DFT results

r²SCAN run on Na2BeSe2 (Ibam), (110) face finished: E_surf = 0.39 J/m2
r²SCAN run on half-Heusler NbRhSn, (331) face (remark: may be polar) finished: E_surf = 2.18 J/m2
r²SCAN run on Sc2Mn3Cu9As7 (P-6), (11-20) face finished: E_surf = 0.87 J/m2
r²SCAN run on Li2SO4·H2O (P21), (10-2) face finished: E_surf = 0.36 J/m2
r²SCAN run on Ni3Rh4 (I4/mmm), (103) face finished: E_surf = 2.27 J/m2
r²SCAN run on Sc4PdZn3 (Im-3m), (321) face finished: E_surf = 1.52 J/m2
r²SCAN run on Ti3MoRh (I4mm), (105) face finished: E_surf = 2.22 J/m2
r²SCAN run on AlTiNbO6 (Pc), (010) face finished: E_surf = 1.12 J/m2
r²SCAN+U run on Zn2Mn3O8 (P63mc), (0001) face (remark: may be polar) finished: E_surf = 0.82 J/m2
r²SCAN run on Ga2SiSe (I-42d), (211) face finished: E_surf = 0.76 J/m2
r²SCAN run on MgPt (P213), (210) face finished: E_surf = 1.25 J/m2
r²SCAN run on BaIn4Te7 (Pmn21), (101) face finished: E_surf = 0.29 J/m2
r²SCAN run on V8Co (I4/mmm), (101) face finished: E_surf = 2.74 J/m2
r²SCAN+rVV10 run on MnSn4 (I4/mmm), (110) face finished: E_surf = 0.76 J/m2
r²SCAN run on DyMgIn (P-62m), (20-21) face finished: E_surf = 1.15 J/m2
r²SCAN+rVV10 run on Ca3TeO6 (P21/c), (010) surface finished: E_surf = 1.54 J/m2
r²SCAN run on Ta4MoFe (P4/mmm), (103) surface finished: E_surf = 2.73 J/m2
r²SCAN run on Ta2ReOs (Fm-3m), (211) face finished: E_surf = 3.11 J/m2
r²SCAN run on BaPt2As2 (I4/mmm), (114) face finished: E_surf = 0.57 J/m2
r²SCAN run on LaPt3Si (P4mm), (112) face finished: E_surf = 1.36 J/m2
r²SCAN run on Pb2HfTiO6 (I4mm), (211) face (remark: perhaps lowered by a distortion) finished: E_surf = 1.00 J/m2
r²SCAN+rVV10 run on Sr3Ga2O6 (I4/mmm), (001) face finished: E_surf = 0.90 J/m2
r²SCAN run on ZnBeGe2N4 (Pc), (210) face finished: E_surf = 1.92 J/m2
r²SCAN run on HfMn4Ni15 (P4/mmm), (100) surface finished: E_surf = 2.45 J/m2
r²SCAN run on BaSrYNbO6 (F-43m), (110) face finished: E_surf = 1.42 J/m2
r²SCAN run on Co4Zn3 (I4/mmm), (001) face finished: E_surf = 0.96 J/m2
r²SCAN run on YNi6Zn6 (Immm), (011) face, no spin finished: E_surf = 1.62 J/m2
r²SCAN run on γ-Ba4Ta2O9 (P63/m), (10-10) face finished: E_surf = 0.86 J/m2
r²SCAN run on YZr4N4 (C2/m), (101) face finished: E_surf = 1.46 J/m2
r²SCAN+rVV10 run on K2TeI6 (P21/c), (010) face finished: E_surf = 0.18 J/m2
r²SCAN run on NiPt4 (I4/m), (100) face finished: E_surf = 1.96 J/m2
r²SCAN run on YAl (Pm-3m), (211) face finished: E_surf = 1.26 J/m2